Task: estimate the r²SCAN result for Pd₈P₂S (space group C2/m).
Answer: principal component of the electric field gradient at the phosphorus site 2.25 ×10²¹ V/m², quadrupole asymmetry parameter for phosphorus 0.66, principal component of the electric field gradient at the sulfur site -3.70 ×10²¹ V/m², quadrupole asymmetry parameter for sulfur 0.65, magnitude of the S quadrupole coupling constant 6.21 MHz and highest S NQR frequency 3.32 MHz

Task: estimate the r²SCAN result for Y₈Pt₃Se₄S (space group R3̄m).
Answer: electronic density of states at the Fermi level N(EF) 0.66 per eV per atom

Task: estimate the r²SCAN result for La₄RhGa (space group C2/c).
Answer: average Bader volume of La 29.4 Å3, average Bader volume of Rh 26.0 Å3 and average Bader volume of Ga 34.1 Å3

Task: estimate the r2SCAN+U result for BiFeO3 (space group R-3c).
Answer: separation of the two highest valence bands in the VBM spin channel 0.05 eV

Q: What does r²SCAN give for Ag₄F₃ (space group Amm2)?
A: The stiffness coefficient c44 is 8.4 GPa, the stiffness coefficient c55 is 16.8 GPa and the stiffness coefficient c66 is 27.1 GPa.

Q: What does r²SCAN give for TlFeCrS₃ (space group P2₁/m)?
A: The Fe magnetic moment is 3.19 Bohr magnetons and the Cr magnetic moment is -2.68 Bohr magnetons.

Q: What does r²SCAN give for TiPd₉Al₂ (space group P4/mmm)?
A: The bulk modulus is 186 GPa.

Task: estimate the r²SCAN result for TaV₅Mn₆ (space group Cmmm) (remark: metallic, and in good metals electrons carry most of the heat).
Answer: Pugh ratio (K/G) 1.23, longitudinal sound velocity 4.92 km/s, shear wave velocity 3.07 km/s, mean sound speed 3.39 km/s, Debye temperature 424 K and amorphous limit of the lattice thermal conductivity 1.1 W/(m·K)